Al on Zn's site with added H near the interface of amorphous Al2O3 on amorphous InGaZn4O7, 0.1 Å into the amorphous InGaZn4O7 from interface 1 / TASK (remark: one site in one model; one charge is only metastable; the glass itself may hold the carrier; the passivant doesn't stay bonded at the defect; its depth differs with its charge; the same calculation in HSE06 missed its lab check) / (+2/0) charge transition level above the VBM of amorphous InGaZn₄O₇ 2.47 eV
near-interfacial V_O defect with one N atom added, a-HfO₂ on a-InGaZn₄O₇, distance from interface 1 into the amorphous InGaZn₄O₇: 6.7 Å / HISS (remark: one site in one model; a metastable level in HSE06; includes a wider rearrangement of the stack; the same calculation in HSE06 missed its lab check) / (+1/0) charge transition level above the VBM of amorphous InGaZn₄O₇ 2.16 eV